Calculated properties

With TASK, we obtain for a Si dangling bond (backed by three C) with Sb in place of the Si near the interface of nitrided SiO2 on the polar faces of 4H-SiC (0.7 Å into 4H-SiC from interface 1, Si face (0001) of 4H-SiC against nitrided SiO₂) (remark: one site in one model; one charge is only metastable; the same calculation in HSE06 missed its lab check) a transition level above valence band of 4H-SiC (+2/+1) of -0.78 eV and a transition level above valence band of 4H-SiC (+1/0) of -0.47 eV.